According to PBEsol, ScInAl2N4 (I-4) (-2% biaxial strain in the (001) plane) has a lattice constant a of 4.593 Å, a lattice constant c of 9.319 Å, a density of 4.557 g/cm³, a mean distance to the nearest neighbour of 1.949 Å, a shortest distance from In to its first shell of neighbours of 2.148 Å and a longest distance from In to its first shell of neighbours of 2.148 Å.
According to PET-OMat-S (machine-learned potential), Rb$_{5}$CuSe$_{3}$ (P-62m) has a volume of 41 Å³/atom.
According to AM05, Mg3ZnO4 (Cmmm) (+2.4% biaxial strain in the (001) plane, other dimensions held) has a calculated band gap of 2.9 eV.
According to HSEsol, hafnium tetraiodide (P2/c) has a calculated band gap of 2.8 eV.
According to PBE0, ScAl2N3 (P3m1) has a calculated band gap of 4.9 eV.
At the r2SCAN level, SnGe (P6$_{3}$/mmc) (remark: doubtful) shows a mean Fermi velocity of 10.12 10⁵ m/s and an energy relative to the I-4m2 structure of 23.76 meV/atom.
According to PBE, Tm$_{2}$Mn$_{12}$GaGe$_{11}$ (P6mm) has a formation energy of -0.3 eV/atom.
At the SevenNet-l3i5 (machine-learned potential) level, GeSi4C5 (R3m) (remark: without LO-TO splitting) shows a highest zone-center phonon frequency of 868 cm-1.